beta-Ga2O3 [C2/m], Pd on Ga's site, charge 0, spin 1/2, on the Ga site with 6 O at a mean 2.00 Å, about C1 symmetry, nucleus: Ga with 6 O at 1.89 to 2.10 Å, 3.08 Å from the atom with the most spin
functional: DD-PBE0 on HSE06 geometries
remark: the isotropic part lacks core polarization
isotropic ⁶⁹Ga hyperfine coupling a: -23.2 MHz
axial ⁶⁹Ga hyperfine coupling b (A∥ = a + 2b): 0.58 MHz

wurtzite gallium mononitride [P6_3mc, #186], complex formed by Mn substituting for Ga and Cd substituting for Ga, charge -1, spin 2, about Cs symmetry, nucleus: Ga with 4 N at 1.90 to 1.96 Å, 3.2 Å from the atom with the most spin, mean of 2 alike
functional: PBEsol on HSE06 geometries
remark: the isotropic part lacks core polarization
isotropic ⁶⁹Ga hyperfine coupling a: 30.6 MHz
axial ⁶⁹Ga hyperfine coupling b (A∥ = a + 2b): 1.88 MHz